First-principles data

1. AgAuSe [Cmcm]: r2SCAN bulk modulus 35 GPa
2. Ca2Ir4AlSi3 [P-4m2]: r2SCAN colour CIELAB (L*) 77, colour CIELAB (a*) 3, colour CIELAB (b*) 2, colour CIELAB (C*) 3
3. TaV2W2Si10 [I4/mmm]: r2SCAN resistivity times mean free path along worst axis 65.8 ×10⁻¹⁶ Ω m²
4. monoclinic Mg2CuSi2 [C2/m]: r2SCAN interband ε2 (3 eV) 28, interband ε2 (5 eV) 6.8
5. tetragonal YAgGa5 [P4/mmm]: r2SCAN resistivity times mean free path along worst axis 16.5 ×10⁻¹⁶ Ω m²
6. monoclinic IrIBr6 [C2/m]: r2SCAN+rVV10 resistivity times mean free path along worst axis 101 ×10⁻¹⁶ Ω m²
7. trigonal Zr2AuZn6 [P-3m1]: r2SCAN states at the Fermi level 0.53 per eV per atom
8. LaSc3Al8 [R3m]: r2SCAN formation energy -0.49 eV/atom
9. FePaAsO5 [C2/c]: r2SCAN+U distance to the next valence band of its spin 0.01 eV
10. orthorhombic CsU2O4F5 [Cmcm]: r2SCAN shifted to the HSE06 gap refractive index at long wavelengths 1.60, electronic permittivity 2.57, refractive index at 589 nm 1.62, birefringence at long wavelengths 0.180, birefringence at 589 nm 0.183, Abbe number 54
11. hexagonal TiCoGa [P-62m]: r2SCAN mean Bader charge (Ti) 1.35 e, mean Bader charge (Co) -1.03 e, mean Bader charge (Ga) -0.32 e
12. cubic Er3Pd20P6 [Fm-3m]: r2SCAN volume 15.5 Å³/atom
13. cubic PtBiSb [P213]: r2SCAN volume 24.4 Å³/atom
14. monoclinic KNb(PO4)2 [C2/c]: HSE06 calculated band gap 4.33 eV
15. monoclinic ScAuSb2 [Cm]: r2SCAN reflectance (450 nm) 52 %, reflectance (550 nm) 59 %, reflectance (633 nm) 63 %, reflectance (650 nm) 63 %
16. tetragonal Ga2SnBi2 [P4/mbm]: r2SCAN+rVV10 states at the Fermi level per eV per atom of its element (Ga 4s) 0.13, states at the Fermi level per eV per atom of its element (Ga 4p) 0.23, states at the Fermi level per eV per atom of its element (Sn 5s) 0.096, states at the Fermi level per eV per atom of its element (Sn 5p) 0.50, states at the Fermi level per eV per atom of its element (Bi 6s) 0.044, states at the Fermi level per eV per atom of its element (Bi 6p) 0.47
17. Sr2CuSbS5 [Cmc21]: r2SCAN energy above hull 88 meV/atom, cohesive energy 3.94 eV/atom, density 4.16 g/cm³, formation energy with spin-orbit coupling -1.181 eV/atom
18. cubic Ba2YFeO6 [Fm-3m]: r2SCAN+U gap slope with pressure 38.9 meV/GPa, calculated gap slope with log volume -5.52 eV, calculated least direct gap slope with log volume -5.51 eV, log moment slope with log volume 0.82, hydrostatic bulk modulus 142 GPa
19. monoclinic YSc5N6 [C2/m]: r2SCAN shifted to the HSE06 gap refractive index at long wavelengths 2.95, electronic permittivity 8.67, refractive index at 589 nm 3.56, birefringence at long wavelengths 0.008, birefringence at 589 nm 0.088, onset of direct absorption at 1 per μm 1.85 eV
20. triclinic C2H3N3OS [P-1]: r2SCAN+rVV10 mean electron effective mass 4.80 m_e
21. monoclinic Sr3UO6 [P21/c]: r2SCAN elastic constant (C11) 168 GPa, elastic constant (C12) 79.3 GPa, elastic constant (C13) 66.8 GPa, elastic constant (C22) 180 GPa, elastic constant (C23) 65.3 GPa, elastic constant (C33) 150 GPa
22. monoclinic H5IO6 [P21/c]: r2SCAN+rVV10 formation energy -0.73 eV/atom; vs observed: formation enthalpy = -185.78 kcal/mol (from solid iodine and gaseous elements)
23. monoclinic Cr4Mn2Zn3C3 [C2/c]: r2SCAN magnetisation 0.48 T, spin polarisation at Fermi level 57 %
24. triclinic Cu3AuS2 [P1]: r2SCAN elastic constant (C24) 7.0 GPa, elastic constant (C25) -4.7 GPa, elastic constant (C26) -14.3 GPa, elastic constant (C34) 5.0 GPa, elastic constant (C35) 2.8 GPa, elastic constant (C36) -10.1 GPa